Computed values

Formula  Space group  Case  Functional  Remark  Result
PdAg  P21/m  -  optB88-vdW  -  DOS near E_F (about ±0.2 eV) 0.448 states/eV per atom; average Fermi velocity 5.795 10⁵ m/s
monoclinic SnNbSe4  C2/m, No. 12  -  r2SCAN+D3(BJ)  -  DOS near E_F (about ±0.2 eV) 0.408 states/eV per atom
rhombohedral ReB3  R-3m, No. 166  ε_biax = -1.5% in the (0001) plane  SCAN  -  DOS near E_F (about ±0.2 eV) 0.269 states/eV per atom
rhombohedral MoVS2Se2  R3m, No. 160  ε_biax = -2.4% in the (0001) plane  BEEF-vdW  -  DOS near E_F (about ±0.2 eV) 0.215 states/eV per atom; spin polarization near the Fermi level -38.30 %; maximum site-projected spin moment 0.778 μB
tetragonal ZnRu3Hf4  P4/mmm, No. 123  using the Hf4Fe3Zn cell parameters  r2SCAN+rVV10  -  DOS near E_F (about ±0.2 eV) 0.212 states/eV per atom
Cs2CuNiCl6  P-3m1  -  r2SCAN+SOC  -  DOS near E_F (about ±0.2 eV) 0.518 states/eV per atom; maximum site-projected spin moment 1.581 μB; maximum on-site orbital magnetic moment (absolute value) 0.082 μB
tetragonal Cu2Rh5Mn  I4/mmm, No. 139  ε_biax = -0.8% in the (100) plane  hybrid DFT (HSE06)  -  DOS near E_F (about ±0.2 eV) 0.640 states/eV per atom; spin polarization near the Fermi level 28.35 %; maximum site-projected spin moment 4.225 μB
tetragonal RuSc4  I4/m, No. 87  -  DFT (LDA)  -  DOS near E_F (about ±0.2 eV) 1.136 states/eV per atom
tetragonal CoUP2  P4/nmm, No. 129  uniaxial strain ∥ [001]: +3%, transverse dimensions constant  DFT (LDA)  -  DOS near E_F (about ±0.2 eV) 1.775 states/eV per atom; spin polarization near the Fermi level 43.77 %; maximum site-projected spin moment 1.030 μB
orthorhombic VTaNb2Ge2  Immm, No. 71  -  LDA (VWN)  -  DOS near E_F (about ±0.2 eV) 0.633 states/eV per atom
cubic MoSrS3  Pm-3m, No. 221  at 4.5 GPa  BEEF-vdW  -  DOS near E_F (about ±0.2 eV) 0.520 states/eV per atom
rhombohedral Ru6Rh  R-3m, No. 166  -  r2SCAN+rVV10  -  DOS near E_F (about ±0.2 eV) 1.025 states/eV per atom
tetragonal Ni2Mo2W  I4mm, No. 107  -  r2SCAN+rVV10  -  DOS near E_F (about ±0.2 eV) 0.325 states/eV per atom
tetragonal Li5NiTi2  I4/mmm, No. 139  using the Ti2NiZn5 cell parameters  HISS  -  DOS near E_F (about ±0.2 eV) 0.637 states/eV per atom
trigonal Sc2C  P-3m1, No. 164  at 16 GPa  DFT (LDA)  -  DOS near E_F (about ±0.2 eV) 0.876 states/eV per atom; average Fermi velocity 1.994 10⁵ m/s
tetragonal Al3Co3Ta2  P4mm, No. 99  -  hybrid DFT (HSE06)  -  DOS near E_F (about ±0.2 eV) 0.352 states/eV per atom
hexagonal HfN  P6_3/mmc, No. 194  ε_[0001] = -2.25%, uniaxial  hybrid DFT (HSE06)  -  DOS near E_F (about ±0.2 eV) 0.186 states/eV per atom; E_strained − E_unstrained 10.68 meV per atom; stress along the uniaxial loading direction (positive for tension) -13.39 GPa
AgHgF3  Pm-3m  -  DFT (LDA)  -  DOS near E_F (about ±0.2 eV) 0.191 states/eV per atom
cubic Zn6Si2NF  Fm-3m, No. 225  -  hybrid DFT (HSE06)  -  DOS near E_F (about ±0.2 eV) 0.190 states/eV per atom
tetragonal AuRhCo  P4/nmm, No. 129  -  DFT (r2SCAN)  -  DOS near E_F (about ±0.2 eV) 0.658 states/eV per atom; spin polarization near the Fermi level -41.78 %; maximum site-projected spin moment 2.170 μB
hexagonal ScHf2N  P6_3/mmc, No. 194  ε_biax = +3% in the (10-10) plane  DFT-PBEsol  -  DOS near E_F (about ±0.2 eV) 1.125 states/eV per atom; E_strained − E_unstrained 23.86 meV per atom; mean in-plane stress σ_∥ (positive = tensile) 7.140 GPa
monoclinic Ag3Fe2NiIr  Cm, No. 8  -  hybrid DFT (HSE06)  -  DOS near E_F (about ±0.2 eV) 0.300 states/eV per atom; spin polarization near the Fermi level -24.59 %; maximum site-projected spin moment 3.533 μB
trigonal Hf3Sc2N4  P-3m1, No. 164  -  BEEF-vdW  -  DOS near E_F (about ±0.2 eV) 0.305 states/eV per atom
tetragonal Al3Ni4La2Si  P-4m2, No. 115  using the La2Pd4Al3Si cell parameters  hybrid DFT (HSE06)  doubtful  DOS near E_F (about ±0.2 eV) 0.522 states/eV per atom
tetragonal IrAgCo4Ti2  P4/mmm, No. 123  -  DFT (r2SCAN)  -  DOS near E_F (about ±0.2 eV) 0.896 states/eV per atom
rhombohedral TaTi3C2N2  R-3m, No. 166  ε_biax = +2.25% in the (10-10) plane  SG4  -  DOS near E_F (about ±0.2 eV) 0.361 states/eV per atom
cubic GaNiCoTa  F-43m, No. 216  -  DFT-PBEsol  -  DOS near E_F (about ±0.2 eV) 0.975 states/eV per atom; average Fermi velocity 2.149 10⁵ m/s
monoclinic Mo6NbTa2  C2/m, No. 12  -  TASK  -  DOS near E_F (about ±0.2 eV) 0.447 states/eV per atom
tetragonal Ga2CdPtBa  I-4m2, No. 119  ε_[110] = -2.25%, uniaxial  SCAN  -  DOS near E_F (about ±0.2 eV) 0.602 states/eV per atom
rhombohedral Zn4Nb  R-3m, No. 166  -  DFT (r2SCAN)  -  DOS near E_F (about ±0.2 eV) 0.457 states/eV per atom
hexagonal GaCu2La  P6_3/mmc, No. 194  -  AM05  -  DOS near E_F (about ±0.2 eV) 0.812 states/eV per atom
orthorhombic Ga2Ru3B2  Cmmm, No. 65  using the Ru3Al2B2 cell parameters  optB88-vdW  -  DOS near E_F (about ±0.2 eV) 0.483 states/eV per atom